bare m-HfO2(001) surface, surface Hf atom (bonded to 4 O, and to 2 Cl of the adsorbate; 0.8 Å below the adsorbate-free surface's top heavy atom) beside intact adsorbed HfCl4, coverage 0.95 per nm²; PBEsol ΔSCF on r²SCAN+rVV10 geometries (remark: its lab check passed, but had no case like this; the surface is metastable, as it has a lower form; partly dissociated, with a bond stretched by over 18%; its calibration, in a metal, may not carry over; a bond of the surface opens; less sure for a transition metal in a compound); Hf 4f7/2 binding energy (referenced to the vacuum level of the adsorbate-free surface, calibrated to one measured line): 22.03 eV